solid-to-gas conversion of 1/2 Ga2(NiPr2)2H4 into GaC6H16N, molecular crystal, space group C2/c, 2 formula units per primitive cell, hypothetical packing copied from the Al analogue | rev-vdW-DF2 (remark: this method missed its lab check on differences between like compounds) | ΔE_ZPE (gas minus crystal): -7.2 kJ/mol
crystalline In(acac)3, molecular crystal, space group P21/c, 4 formula units per primitive cell, hypothetical packing copied from the Cr analogue | rev-vdW-DF2 (remark: this method missed its lab check on differences between like compounds) | ΔE_ZPE (gas minus crystal): -5.1 kJ/mol
sublimation of crystalline CdI2 as intact molecules, layered structure, space group P-3m1, 1 formula unit per primitive cell | rev-vdW-DF2 (remark: this method missed its lab check on differences between like compounds) | ΔE_ZPE (gas minus crystal): -1.0 kJ/mol
solid Cu(C7H11N2)(C5H12Si) (C7H11N2 has SMILES CC([NH-])=CC1=NCCC1, C5H12Si has SMILES C=C[Si](C)(C)C), molecular crystal, space group P21/c, 4 formula units per primitive cell | rev-vdW-DF2 (remark: this method missed its lab check on differences between like compounds) | ΔE_ZPE (gas minus crystal): -3.3 kJ/mol
sublimation Al2(dmae)2(Me)4(s) → Al2(dmae)2(Me)4(g), molecular crystal, space group Pccn, 4 formula units per primitive cell, hypothetical packing copied from the In analogue | rev-vdW-DF2 (remark: this method missed its lab check on differences between like compounds) | ΔE_ZPE (gas minus crystal): -3.9 kJ/mol
sublimation 1/2 Hf2(C6H18N4Si)2(NMe2)4(s) → HfC10H30N6Si(g) (C6H18N4Si has SMILES CN(C)[Si]([N-2])(N(C)C)N(C)C), molecular crystal, space group P21/c, 2 formula units per primitive cell | rev-vdW-DF2 (remark: this method missed its lab check on differences between like compounds) | ΔE_ZPE (gas minus crystal): -5.4 kJ/mol
solid Y(iPr-guan)3, molecular crystal, space group P-1, 2 formula units per primitive cell | rev-vdW-DF2 (remark: this method missed its lab check on differences between like compounds) | ΔE_ZPE (gas minus crystal): -4.3 kJ/mol
solid Sn(tBu)Cl3, molecular crystal, space group P21/m, 2 formula units per primitive cell | rev-vdW-DF2 (remark: this method missed its lab check on differences between like compounds) | ΔE_ZPE (gas minus crystal): -1.6 kJ/mol
sublimation 1/2 Ta2(OiPr)8(OMe)2(s) → TaC13H31O5(g), molecular crystal, space group P-1, 1 formula unit per primitive cell | rev-vdW-DF2 (remark: this method missed its lab check on differences between like compounds) | ΔE_ZPE (gas minus crystal): -5.0 kJ/mol
sublimation Al2(C2H7N2)2(Me)4(s) → Al2(C2H7N2)2(Me)4(g) (C2H7N2 has SMILES CN(C)[NH-]), molecular crystal, space group P-1, 1 formula unit per primitive cell, hypothetical packing copied from the Ga analogue | rev-vdW-DF2 (remark: this method missed its lab check on differences between like compounds) | ΔE_ZPE (gas minus crystal): -5.5 kJ/mol
the sublimation 1/2 Al2(C4H7O3)2(Me)4(s) → AlC6H13O3(g) (C4H7O3 has SMILES COC(=O)C(C)[O-]), molecular crystal, space group P21/c, 2 formula units per primitive cell, hypothetical packing copied from the Ga analogue | rev-vdW-DF2 (remark: this method missed its lab check on differences between like compounds) | ΔE_ZPE (gas minus crystal): -7.4 kJ/mol
Al(C2H7N)H3 (solid, SMILES for C2H7N: CNC), molecular crystal, space group P21/c, 4 formula units per primitive cell | rev-vdW-DF2 (remark: this method missed its lab check on differences between like compounds) | ΔE_ZPE (gas minus crystal): -5.7 kJ/mol
solid C4H11ClSi (SMILES C[Si](C)(C)CCl), molecular crystal, space group Pna21, 4 formula units per primitive cell | rev-vdW-DF2 (remark: this method missed its lab check on differences between like compounds) | ΔE_ZPE (gas minus crystal): -2.6 kJ/mol
solid Ir(acac)3, molecular crystal, space group P21/c, 4 formula units per primitive cell, hypothetical packing copied from the Cr analogue | rev-vdW-DF2 (remark: this method missed its lab check on differences between like compounds) | ΔE_ZPE (gas minus crystal): -6.6 kJ/mol
solid C4H14N2Si2 (SMILES CN(C)N1[SiH2]CC[SiH2]1), molecular crystal, space group P21/c, 4 formula units per primitive cell | rev-vdW-DF2 (remark: this method missed its lab check on differences between like compounds) | ΔE_ZPE (gas minus crystal): -3.1 kJ/mol
sublimation Ga2(OtBu)6(s) → Ga2(OtBu)6(g), molecular crystal, space group P-1, 1 formula unit per primitive cell, hypothetical packing copied from the In analogue, an ordered model of a disordered crystal | rev-vdW-DF2 (remark: this method missed its lab check on differences between like compounds) | ΔE_ZPE (gas minus crystal): -2.6 kJ/mol
solid W(C2HF2N)(CO)5 (C2HF2N has SMILES [C-]#[N+]C(F)F), molecular crystal, space group P-1, 2 formula units per primitive cell, hypothetical packing copied from the Cr analogue | rev-vdW-DF2 (remark: this method missed its lab check on differences between like compounds) | ΔE_ZPE (gas minus crystal): -4.5 kJ/mol
the sublimation 2 VOF3(s) → V2F6O2(g), layered structure, space group P21/c, 4 formula units per primitive cell | rev-vdW-DF2 (remark: this method missed its lab check on differences between like compounds; the volume may be wrong, to judge by measurements) | ΔE_ZPE (gas minus crystal): -3.4 kJ/mol
sublimation of crystalline Nb2Cl10 as intact molecules, molecular crystal, space group C2/m, 3 formula units per primitive cell | rev-vdW-DF2 (remark: this method missed its lab check on differences between like compounds) | ΔE_ZPE (gas minus crystal): -2.5 kJ/mol
sublimation 1/2 Ga2(C8H15N2)2(Et)4(s) → GaC12H25N2(g) (C8H15N2 has SMILES CCC(C)N=C1CCC[N-]1), molecular crystal, space group P21/c, 2 formula units per primitive cell, hypothetical packing copied from the Al analogue | rev-vdW-DF2 (remark: this method missed its lab check on differences between like compounds) | ΔE_ZPE (gas minus crystal): -6.3 kJ/mol
solid C3H9B3Cl3N3 (SMILES CN1B(Cl)N(C)B(Cl)N(C)B1Cl), molecular crystal, space group P-1, 4 formula units per primitive cell | rev-vdW-DF2 (remark: this method missed its lab check on differences between like compounds) | ΔE_ZPE (gas minus crystal): -2.5 kJ/mol